DFT results

| crystal | space group | case | expt. | functional | remark | result |
|---|---|---|---|---|---|---|
| intermetallic La2Sc | No. 63 | - | - | r2SCAN+SOC | - | volume 33.2 Å³ per atom |
| intermetallic Ir2InGa | No. 123 | - | - | MACE-MPA-0 (machine-learned potential) | - | shear modulus (Hill average) 65.51 GPa; Young's modulus (Hill average) 177.9 GPa; elastic constant C11 338.3 GPa; elastic constant C12 118.9 GPa; elastic constant C13 177.9 GPa; elastic constant C33 255.9 GPa |
| tetragonal barium molybdate | - | +2.4% uniaxial deformation along [100], cell otherwise fixed | unstrained BaMoO4 (scheelite, I41/a): optical gap 4.3 eV (powder, solid-state synthesis at 900 C, crystallite size 154 nm, UV-Vis absorption) | HSE | - | theoretical band gap 5.55 eV |
| KSbTe2 | No. 15 | - | - | GGA-PBEsol | doubtful | hole mass (harmonic mean over directions) 1.237 m_e |
| SiGe4C | No. 156 | +2.25% axial strain in the [1-100] direction | - | r²SCAN | - | volume 19.0 Å³ per atom |
| Pb2Zn2SSe3 | No. 160 | at the lattice parameters of Hg2Zn2SSe3 | - | r2SCAN+rVV10 | - | theoretical band gap 0.63 eV |
| Hf2GeN4 | No. 164 | - | - | evGW0@r2SCAN | - | theoretical band gap 1.32 eV |
| Ba2LuFeO6 (barium lutetium iron oxide) | No. 225 | - | - | r²SCAN | not the ground state | lowest optical phonon at the zone centre (negative if imaginary) 123.9 cm⁻¹ |
| Pb2CoZnO2Se2 | P3m1 | - | - | GGA-PBEsol | not the ground state | bulk modulus 65 GPa |
| intermetallic Ag2Al | No. 139 | - | - | HSE | - | theoretical band gap 0.00 eV |
| Ag2HgCl3I | No. 1 | - | - | HSE | - | theoretical band gap 2.56 eV |
| SbNO | I212121 | - | - | HSEsol | - | theoretical band gap 2.53 eV |
| In2SSe2 | No. 9 | - | - | r²SCAN | - | static dielectric constant 12.9 |
| NbRhGe (niobium rhodium germanide) | No. 216 | - | - | MACE-MPA-0 (machine-learned potential) | - | shear modulus (Hill average) 62.18 GPa; Young's modulus (Hill average) 168.8 GPa; elastic constant C11 260.9 GPa; elastic constant C12 165.8 GPa; elastic constant C44 74.46 GPa; Poisson's ratio (Hill average) 0.357 |
| intermetallic V4CrFe3 | No. 5 | - | - | GGA-PBEsol | doubtful: the cell and its end members may not have kept one structure | energy of mixing from VCr and VFe in the Imma structure -9.089 meV/atom |
| ScIn2YN4 | C2/m | - | - | DFT-LDA | doubtful | hole mass (harmonic mean over directions) 0.592 m_e |